We ran r2SCAN+rVV10 on w-AlN:Sc with Sc at 8.33% of cation sites ((0001)-oriented film at +2% biaxial strain, single Al44Sc4N48 special quasirandom structure) and found that its density is 3.230 g cm⁻³, its effective polar phonon frequency perpendicular to c is 630 cm⁻¹ and its effective polar phonon frequency (∥ c) is 558 cm⁻¹.